Calculated properties

According to sX-LDA, Si2CP4 [Aea2, orthorhombic] (+5.4% [010]/[100] shear strain) has a calculated smallest direct gap of 0.929 eV.
According to HSE06 hybrid DFT, Ga4B3P7 [R3, rhombohedral] (in the unit cell of Ga4B3As7) has a calculated smallest direct gap of 2.891 eV.
According to GW (G0W0@PBEsol), Zn4SiGe3O12 [Cm] (+2% biaxial strain in the (010) plane) has a calculated smallest direct gap of 5.317 eV.
According to r2SCAN0, MgCdS2 [Cm, monoclinic] has a calculated smallest direct gap of 4.143 eV.
At the HSE06 hybrid DFT level, CoRh3Sb4P4 [P1, triclinic] shows a calculated smallest direct gap of 0.717 eV.
According to HSE12, AgCNSe [Pnnm, orthorhombic] (+2.4% equibiaxial strain in (010)) has a calculated smallest direct gap of 3.436 eV.
According to PBEsol+D3, Au2AlGaSe4 [I222, orthorhombic] has a calculated smallest direct gap of 0.329 eV.
According to ωB97X, NaLiZnTe2 [P3m1, trigonal] (+1.5% equibiaxial strain in (0001)) has a calculated smallest direct gap of 5.745 eV.
According to CAM-B3LYP, C3H12GaN [R3m, rhombohedral] has a calculated smallest direct gap of 10.06 eV.
According to QSGW, niobium pentoxide [P-1, triclinic] (at 16 gigapascals) has a calculated smallest direct gap of 4.333 eV. When Nb2O5 (orthorhombic, Pbam) at ambient pressure is measured, the band gap is 3.5 eV.
According to HSE12, MgBe3Ge4P8 [C2] (-2.25% biaxial strain in the (001) plane) has a calculated smallest direct gap of 1.692 eV.
According to DFT-LDA, Hf2ZrGeO8 [I-42m] has a calculated smallest direct gap of 4.279 eV.
According to DD-r2SCANH, K2HgSnSe4 [I-42m, tetragonal] has a calculated smallest direct gap of 2.811 eV.
According to DFT-LDA, C6H5NO3 [P21/m, monoclinic] (at 1 gigapascals) has a calculated smallest direct gap of 2.765 eV.
According to sX-LDA, Cu6Si2O7 [C2/m, monoclinic] has a calculated smallest direct gap of 1.884 eV.
According to HSE06+D3, C2ZnN2Se2 [C2/m] (at 0.5 GPa) has a calculated smallest direct gap of 3.018 eV.
According to HSE06+D3, C2H8CdI2N4Te2 [P21/c, monoclinic] has a calculated smallest direct gap of 3.313 eV.
At the r2SCANh level, Cu2CrSe4 [I-42m] shows a calculated smallest direct gap of 0.997 eV.
At the r2SCANh level, CuAu-ordered copper indium sulfide [P-4m2, tetragonal] shows a calculated smallest direct gap of 1.005 eV and a median energy of the optical transitions of 5.614 eV. When CuInS2 (I-42d) is measured, the band gap is 1.55 eV (bulk).
At the HSE06+D3 level, C6H4ClNO2 [P-1] (at 1.5 GPa) shows a calculated smallest direct gap of 4.522 eV.
According to HSE06+D3(BJ), Nb3VO10 [Pm] has a calculated smallest direct gap of 3.308 eV.
At the HSE06 hybrid DFT level, In5Ga2AlN8 [P3m1] shows a calculated smallest direct gap of 1.234 eV.
According to DD-r2SCANH, Sr2SnH8 [C2/m, monoclinic] (+2% equibiaxial strain in (001)) has a calculated smallest direct gap of 4.384 eV.
According to GW (G0W0@r2SCAN), Ca2LaNbO6 [C2/m, monoclinic] has a calculated smallest direct gap of 4.901 eV.